Calculated properties

We ran HSE06 hybrid DFT on Hf substituting for W adjacent to V_S in free-standing monolayer 2H-WS₂ (remark: not checked against measurements) and found that its formation energy when neutral (from hcp Hf, bcc W and α-S) is 2.56 eV.